Simulation summary

| compound | space group | theory | E_mix (ref. CdS and CdSe, both F-43m) [meV/atom] |
|---|---|---|---|
| ordered CdSe0.5S0.5 | P-4m2, tetragonal | PBE | 6.035 |